First-principles data

NiAlO(AsO4) (P-1)
functional: r2SCAN+U
largest atomic moment: 1.71 μB
magnetisation: 0.00 T
lead of parallel spins over the best other order: -4 meV per magnetic atom

tungsten silicide (C2/m, #12)
functional: DFT (PBEsol)
net moment: 0.0 μB/atom